First-principles data

wurtzite Al0.67Sc0.33N with B on 12.5% of the cation sites, stress-free, one quasi-random Al26Sc16B6N48 cell by r2SCAN+rVV10 (remark: this method missed its lab check) -> optical permittivity perpendicular to c 5.20, optical permittivity along c 5.34
Zn-Ti co-doped wurtzite AlN with 16.7% Zn and 16.7% Ti on the cation sites, (0001) film, -2% epitaxial strain, one Al32Zn8Ti8N48 SQS supercell by PBEsol (remark: the same calculation in r2SCAN+rVV10 missed its lab check) -> optical permittivity perpendicular to c 5.79, optical permittivity along c 6.16
wurtzite AlN containing 25 at.% boron relative to total cations, stress-free, Al36B12N48 SQS supercell, one configuration by r2SCAN+rVV10 (remark: this method missed its lab check) -> optical permittivity perpendicular to c 4.38, optical permittivity along c 4.58
Mg-substituted wurtzite Al0.75Sc0.25N, 12.5% on cation sites, with 4.17% of N sites vacant to compensate, stress-free, Al30Sc12Mg6N46 SQS supercell, one configuration by r²SCAN (remark: the same calculation in r2SCAN+rVV10 missed its lab check) -> optical permittivity perpendicular to c 4.89, optical permittivity along c 5.15
wurtzite Zn0.67Mg0.33O with In on 8.33% of the cation sites and compensating vacancies on 4.17% of the cation sites, stress-free, one quasi-random Zn26Mg16In4O48 cell by r²SCAN (remark: the same calculation in r2SCAN+rVV10 missed its lab check) -> optical permittivity perpendicular to c 3.66, optical permittivity along c 3.74
wurtzite Al0.75Sc0.25N containing 33.3 at.% gallium relative to total cations, stress-free, Al20Ga16Sc12N48 SQS supercell, one configuration by HSE06 (remark: the same calculation in r2SCAN+rVV10 missed its lab check) -> optical permittivity perpendicular to c 4.90, optical permittivity along c 5.07
Zn-Hf co-doped wurtzite AlN with 8.33% Zn and 8.33% Hf on the cation sites, (0001) film, +3% epitaxial strain, one Al40Zn4Hf4N48 SQS supercell by r2SCAN+rVV10 (remark: this method missed its lab check) -> optical permittivity perpendicular to c 4.68, optical permittivity along c 4.93
wurtzite Zn0.67Mg0.33O with Ca on 8.33% of the cation sites, stress-free, one quasi-random Zn28Mg16Ca4O48 cell by LDA (remark: the same calculation in r2SCAN+rVV10 missed its lab check) -> optical permittivity perpendicular to c 3.90, optical permittivity along c 3.97
wurtzite Ga0.75Sc0.25N with O on 6.25% of the anion sites and compensating vacancies on 2.08% of the cation sites, stress-free, one quasi-random Ga35Sc12N45O3 cell by LDA (remark: the same calculation in r2SCAN+rVV10 missed its lab check) -> optical permittivity perpendicular to c 5.89, optical permittivity along c 6.05
wurtzite Al0.67Sc0.33N containing 16.7 at.% boron relative to total cations, stress-free, Al24Sc16B8N48 SQS supercell, one configuration by r²SCAN (remark: the same calculation in r2SCAN+rVV10 missed its lab check) -> optical permittivity perpendicular to c 5.28, optical permittivity along c 5.37
Mg-Zr co-doped wurtzite AlN with 25% Mg and 25% Zr on the cation sites, stress-free, Al24Mg12Zr12N48 SQS supercell, one configuration by r²SCAN (remark: the same calculation in r2SCAN+rVV10 missed its lab check) -> optical permittivity perpendicular to c 5.19, optical permittivity along c 5.44
wurtzite Al0.83Sc0.17N containing 12.5 at.% indium relative to total cations, stress-free, Al34Sc8In6N48 SQS supercell, one configuration by r²SCAN (remark: the same calculation in r2SCAN+rVV10 missed its lab check) -> optical permittivity perpendicular to c 4.86, optical permittivity along c 5.07